First-principles data

AM05 run on Rb2CdF2Cl2 (I4/mmm), 4.5 GPa finished: volume = 21 Å³/atom
r²SCAN+rVV10 run on intermetallic FeCuZn6 (P4/mmm) (remark: not the ground state) finished: volume = 13 Å³/atom
mBEEF run on LaScGa2 (P4/mmm), -1% uniaxial strain along [001] finished: volume = 22 Å³/atom
r²SCAN+SOC run on Sr2Ag (I4/mcm) finished: volume = 38 Å³/atom
r²SCAN+D3(BJ) run on Al5Si (aluminum silicide) (Cmmm) finished: volume = 15 Å³/atom
GGA-PBEsol run on intermetallic Mo6PtCu (Pm-3) finished: volume = 15 Å³/atom
r²SCAN+rVV10 run on BaCaSn3O8 (barium calcium tin oxide) (Cm) finished: volume = 15 Å³/atom
rev-vdW-DF2 run on AlBN2 (Cm), -0.5% biaxial strain in the (010) plane finished: volume = 9 Å³/atom